[r2SCAN+rVV10] SrCa2GeI2 (space group C2/m): density = 3.90 g/cm^3, energy above the lowest-energy combination of other phases = 74 meV/atom, cohesion energy = 3.49 eV/atom
[r2SCAN+rVV10] LiMg3AlTeSe4 (space group R-3m): density = 4.04 g/cm^3, energy above the lowest-energy combination of other phases = 64 meV/atom, cohesion energy = 3.65 eV/atom
[r2SCAN] HfTa2AlB4 (space group P63/mmc): density = 11.05 g/cm^3, energy above the lowest-energy combination of other phases = 62 meV/atom, cohesion energy = 7.12 eV/atom, electronic density of states at the Fermi level N(E_F) = 0.26 per eV per atom
[r2SCAN] Ho2ScIr2Si3 (space group Cmcm, No. 63): density = 9.69 g/cm^3, energy above the lowest-energy combination of other phases = 35 meV/atom, electronic density of states at the Fermi level N(E_F) = 0.40 per eV per atom